With r²SCAN+rVV10, we obtain for a surface Mo atom (bonded to O, H and 10 Mo; 1.2 Å below the adsorbate-free surface's top heavy atom) beside reacted Ta(NMe2)5 (split into C8H24N4Ta (on Mo and O) and C2H6N (on Mo)) on 0.5 ML O(3-fold hollow)/Mo(110)-(2×1) (at a coverage of 0.89/nm²) (remark: other products may be lower) a d(Mo–O) of 2.07 Å, a d(Mo–H) of 2.15 Å, a min. Mo-Mo bond distance of 2.61 Å and a maximum Mo–Mo bond length of 3.17 Å.